Simulation summary

When SrIrAl4 [Cmcm] is calculated with DFT (r2SCAN), the formation energy is -0.53 eV/atom.

We ran DFT (r2SCAN) on intermetallic CaLa₃Sn₂ [Ibam, orthorhombic] and found that its formation energy is -0.73 eV/atom.

We ran DFT (r2SCAN) on intermetallic Ba₆NiPd [P3̄1c, trigonal] and found that its formation energy is -0.14 eV/atom.

When U6Co12Ge4C [Im-3m] is calculated with DFT (r2SCAN), the formation energy is -0.27 eV/atom.

We ran r2SCAN+rVV10 on rubidium cadmium indium chloride (Rb₂Cd₂InCl₇) [I4/mmm, tetragonal] and found that its formation energy is -1.65 eV/atom.

When ScAu8 [I4/mmm] is calculated with DFT (r2SCAN), the formation energy is -0.27 eV/atom.

We ran DFT (r2SCAN) on intermetallic Ca₂AuGa₇ [P4̄m2, tetragonal] and found that its formation energy is -0.47 eV/atom.

When intermetallic La₃MgGa₂ [P4/mmm, tetragonal] is calculated with DFT (r2SCAN), the formation energy is -0.45 eV/atom.